{"formula": "ZnSrBaP2", "sg": "#36", "xc": "r2SCAN+rVV10", "spontaneous electric polarisation (Ps) [μC/cm²]": 10.0, "ferroelectric switching barrier (upper bound) [meV atom⁻¹]": 40.8, "upper limit on the depth of the polar energy well [meV atom⁻¹]": 40.8, "upper bound on the theoretical polarization switching field [MV/cm]": 32.4, "excess energy of the non-polar reference phase over the polar crystal [meV atom⁻¹]": 40.8}
{"formula": "Ba4Hf3TiO12", "sg": "Amm2", "xc": "DFT (r2SCAN)", "spontaneous electric polarisation (Ps) [μC/cm²]": 14.4, "ferroelectric switching barrier (upper bound) [meV atom⁻¹]": 8.3, "upper limit on the depth of the polar energy well [meV atom⁻¹]": 8.3, "upper bound on the theoretical polarization switching field [MV/cm]": 10.1, "excess energy of the non-polar reference phase over the polar crystal [meV atom⁻¹]": 8.3}
{"formula": "U2K2O7", "sg": "#14", "xc": "DFT (r2SCAN)", "spontaneous electric polarisation (Ps) [μC/cm²]": 0.0}
{"formula": "Sr7Y6SeF30", "sg": "R-3", "xc": "DFT (r2SCAN)", "spontaneous electric polarisation (Ps) [μC/cm²]": 0.0}